With G0W0@ωB97X-D3(BJ)//ωB97X-D3(BJ), we obtain for gaseous 4-NCC6H4NH2 (name: 4-aminobenzonitrile) a BE of occupied level 13 (levels counted from the highest, degeneracies grouped) of 18.0 eV and a BE of occupied level 14 (levels counted from the highest, degeneracies grouped) of 18.4 eV.
Calculations on interstitial O near the interface of SiO2 on Si0.5Ge0.5(001) strained to Si (3.7 Å into the amorphous SiO2 from interface 2, bonded to 1 O + 1 Si at charge 0, bonded to 2 Si at charge -2, Fermi level at the VBM of Si0.5Ge0.5, against O2 molecules) with r2SCAN (remark: one site in one model; not checked against measurements) yield a ΔEf, charge state 0 of 1.45 eV.
Calculations on a gain peak (mostly the umbrella of CH3 bonded to Ga) in the infrared difference spectrum (after less before, reacting groups only, field normal to the surface, 20 cm-1 line width) of the step O-SiMe3* + GaMe3 → O-GaMe2* + SiMe4 (earlier: SiMe3(NMe2) binds at O-H and loses NMe2 as HNMe2) on hydroxylated (101) face of α-cristobalite SiO₂ with 4.9 OH nm⁻² present as single silanols (1.6 nm² supercell) with r²SCAN+rVV10 (remark: not checked against measurements; the product may have lower forms) yield an IR band strength gained per cell, quoted for a single line with the same peak height of 4.8 km/mol.
With one-shot HSE06 on r²SCAN+rVV10 orbitals and geometries, we obtain for a free-standing (210)-cut slab of Pbca TiO₂ (brookite) containing 4 layers of metal atoms (reference cell for hkl: 9.2 × 5.4 × 5.1 Å, adsorbate loading per face: 4 HF per 73 Å²) (remark: not checked against measurements; sensitive to the arrangement of H; one-shot gaps come out too wide in this compound; the k-mesh can miss a band edge) an Eea averaged over the two sides of 4.05 eV and a calculated energy gap (counting any surface states) of 4.49 eV.